DFT results

Compound  Space group  Case  Method  Remark  Result
amorphous TiO$_2$ with 4.1 OH/nm²  -  reaction O-H* + HfCl4 → O-HfCl3* + HCl at a full inhibitor layer of trimethoxy(propyl)silane (bound by Si(nPr)(OMe)3 + H* → SiC5H13O2* + CH4O; 2.0 per nm²), less one molecule per cell,, at a gas pressure of 10 Pa, in a 1.46 nm² simulation cell  transition-state theory on r2SCAN+rVV10  not checked against measurements; an unconfirmed saddle; one patch of a glass that a learned potential made; with estimated vibrations  Arrhenius activation energy of the reaction from the adsorbed state (250 °C) 0.60 eV; log10 of the prefactor of the reaction from the adsorbed state in s⁻¹ (250 °C) 13.1; log10 of the rate constant of the reaction from the adsorbed state in s⁻¹ (250 °C) 7.4; log10 of the reverse rate constant in s⁻¹ (250 °C) 12.5; log10 of the reaction probability per collision (250 °C) 0.0
organosilicate glass (SiCOH) with CH2 as a quarter of its bridges (modelled as Si32C16O48H32)  -  reaction Si-C + HF → Si-F + H-C of one molecule with one Si-C bond, at one 1.85 Å bond picked for a low transition state, with the attacked Si bonded to 2 O and 2 C, and the leaving C to 2 H and 2 Si at angles of 107°, 108° and 120° to the bond  r2SCAN+rVV10  barely checked against measurements; the glass is a bond-switching model; probably about 0.2 eV too low, to judge by coupled cluster on molecules  transition-state energy (relative to the free gas and the empty glass) 1.06 eV; activation barrier (from the molecule's lowest state beside the bond) 1.60 eV
a single O adatom on bare α-Al2O3(0001)  -  -  r2SCAN+rVV10  -  distance to the nearest O atom (at the easiest hop's saddle) 1.52 Å; height above the clean surface's outermost atom (at the easiest hop's saddle) 1.28 Å; Bader charge (at the easiest hop's saddle) -0.62 e; magnitude of its Hirshfeld spin moment (at the easiest hop's saddle) 0.00 μB
BaCd$_{11}$  I4$_1$/amd, tetragonal  r2SCAN-optimized geometry  HSE06 + Boltzmann transport with a constant mean free path  not checked against measurements  transverse orbital magnetoresistance Δρ/ρ (averaged over three axes, with field times mean free path at 100 T nm) 4.4 %; transverse orbital magnetoresistance Δρ/ρ (averaged over three axes, with field times mean free path at 1000 T nm) 73 %; longitudinal orbital magnetoresistance Δρ/ρ (averaged over three axes, with field times mean free path at 100 T nm) 2.3 %; longitudinal orbital magnetoresistance Δρ/ρ (averaged over three axes, with field times mean free path at 1000 T nm) 24 %
amorphous In-Ga-Zn-O (In:Ga:Zn = 1:1:2)  -  In atom (bonded to 6 O; 2.71 Å from the defect) at interstitial H (charge +1; as a hydroxyl; nearest metals Zn at 2.2 Å, Zn at 2.4 Å, Zn at 2.5 Å, Ga at 2.5 Å and In at 2.7 Å)  HSE06 on r2SCAN geometries  such values missed their lab check, which had only other elements; a learned potential made the glass  quadrupole coupling C_Q of ¹¹⁵In 216 MHz
clean molybdenum (110) surface  -  reaction [S]* + Mo(CO)6 → [S]Mo(CO)5* + CO at a full inhibitor layer of hexanethiol (bound by HexSH → C6H13* + S* + ½ H2; 2.6 per nm²), at a gas pressure of 10 Pa, in a 1.54 nm² simulation cell  transition-state theory on optB88-vdW//r2SCAN+rVV10  not checked against measurements; an unconfirmed saddle; the separated products may be too high; with estimated vibrations  log10 of the net rate per site in s⁻¹, ignoring competing reactions (150 °C) -4.1; log10 of the net rate per site in s⁻¹, ignoring competing reactions (250 °C) -3.8; log10 of the net rate per site in s⁻¹, ignoring competing reactions (350 °C) -3.5
CH$_3$C(O)CHC(CH$_2$)O/Rh(111)  -  -  rev-vdW-DF2  this method missed its lab check  formation energy (against CH4(g), H2O(g) and H2(g)) 4.35 eV
polar orthorhombic (Pca21) ZrO$_2$ with Sr on 6.25% of the cation sites and compensating vacancies on 3.12% of the O sites  -  zero external stress, single Zr$_{30}$Sr$_2$O$_{62}$ SQS cell, concerted ferroelectric switching via tetragonal geometry  r2SCAN+rVV10  not checked against measurements; the tetragonal structure is distorted; the reversed state isn't stable  barrier to reach the tetragonal phase 22.9 meV per formula unit
metal-insulator-metal stack (amorphous Al$_2$O$_3$, TiN(001) electrodes, O excess of 5.2 atoms/nm²)  -  O atom (bonded to 2 Al at 1.83 to 1.89 Å and 1 La at 2.39 Å; bonded to the added La; 4.2 Å into the amorphous Al2O3 from the electrode's outer plane) at La on Al's site (3.6 Å into the amorphous Al2O3 from the electrode's outer plane) in a stack  PBEsol ΔSCF on r2SCAN geometries  atoms' shifts narrowly missed their lab check; one small model of the interface; the stack has a lower, rebuilt form; includes a wider rearrangement of the stack; atoms move off their sites; the shift's zero is unsure by a few tenths of an eV  core-level O 1s binding-energy shift (relative to the mean line 3 to 5.5 Å from the metal in the amorphous Al2O3 without the defect) -0.85 eV; initial-state part of the O 1s shift (relative to the mean line 3 to 5.5 Å from the metal in the amorphous Al2O3 without the defect) -0.30 eV; final-state (screening) part of the O 1s shift (relative to the mean line 3 to 5.5 Å from the metal in the amorphous Al2O3 without the defect) -0.55 eV
fragmentation of an isolated GaF$_3$(CO) molecule into GaF$_3$⁻ and CO upon electron attachment  -  -  B2GP-PLYP-D3(BJ)//ωB97X-D3(BJ)  not checked against measurements  thermochemical threshold energy at 0 K -1.28 eV
low-density amorphous structure of InGaZnO$_4$ at 5.24 grams per cubic centimetre  -  Ga atom (bonded to 4 O; 3.12 Å from the defect) at interstitial H (charge -1; as H on metal; nearest metals Ga at 1.6 Å, In at 2.0 Å, Ga at 2.9 Å, Ga at 3.1 Å and Ga at 3.1 Å)  r2SCAN  such values missed their lab check; a learned potential made the glass; usually not the lowest form at this charge  quadrupole coupling C_Q of ⁷¹Ga -11.6 MHz; field-gradient asymmetry η 0.47
β-Si3N4(10-10) with 4.5 NH2 and 4.5 NH per nm²  -  C atom (in C3H9Si; bonded to 3 H and Si; one of 3 alike) of the adsorbed product of the step N-H* + SiMe3(NMe2) → N-SiMe3* + HNMe2, coverage 0.76 per nm²  HSE06 ΔSCF on r2SCAN+rVV10 geometries  not checked against measurements; the product may have lower forms  core-level C 1s binding-energy shift (relative to C bonded to 3 H and Si in gaseous SiMe3(NMe2)) -1.06 eV